* V2W7 (P-3m1), Mo-on-W substitution (next to 1 V and 7 W), 1 out of 28: DFT (r2SCAN) density of states N(E) averaged over approximately E_F ± 0.4 eV 0.414 states/eV per atom
* Hg2Zn3S4Se (I-4m2): DFT (r2SCAN) orientationally averaged effective hole mass (harmonic average) 0.258 m_0
* Cd2In2O5 (R3m), (11-20) surface, 5.3 Å film: HSEsol+SOC calculated direct gap E_g,dir 1.810 eV
* NbCr2Se6 (C2/m), freestanding sheet, number of layers: 2: rVV10 cleavage energy E_cl 0.5 J/m2
* Sr2CoPtO6, (100) surface slab, t ≈ 8 Å, outermost O atoms replaced with Se: DFT (PBEsol) workfunction 5.6 eV
* Pb2CdSe2Te (P-3m1), neutral Cd-on-Pb antisite defect, 24-site supercell: hybrid DFT (HSE06) calculated width of the largest electronic gap close to E_F 0.784 eV, calculated electronic gap between occupied and empty levels 0.784 eV
* Au4InPbSb2 (Fmmm): WC density of states N(E) averaged over approximately E_F ± 0.4 eV 0.436 states/eV per atom
* VW2GeSi5 (Fmm2), (100) surface, 9.0 Å film: hybrid DFT (HSE06) workfunction 4.2 eV
* Ge5Si (P-62m): HSEsol calculated direct gap E_g,dir 0.566 eV
* Ir2Co(100) surface (C2/m), 14.0 Å thin film: SOGGA magnetic moment per atom 0.7 μ_B/atom
* Sr2AuAl(11-20) surface (R3m), 9.0 Å thin film: DFT (PBEsol) density of states N(E) averaged over approximately E_F ± 0.2 eV 0.886 states/eV per atom
* CaZnPb(10-10) surface (P63mc), 12.2 Å thin film: DFT (r2SCAN) density of states N(E) averaged over approximately E_F ± 0.2 eV 0.398 states/eV per atom
* K2PbSnAs2(11-20) surface (P3m1), 10.5 Å thin film: HISS+SOC ionization energy 3.8 eV
* ScPd2Cu (Fmmm): BEEF-vdW density of states N(E) averaged over approximately E_F ± 0.4 eV 0.340 states/eV per atom
* Mg2ZnSi (Amm2): PET-OMAD-S (machine-learned potential) (remark: without LO-TO splitting) highest Γ-point phonon frequency 319 cm⁻¹
* AlInB8P6Sb4 (Pm): r²SCAN+rVV10 (remark: doubtful) electron effective mass 0.36 m_0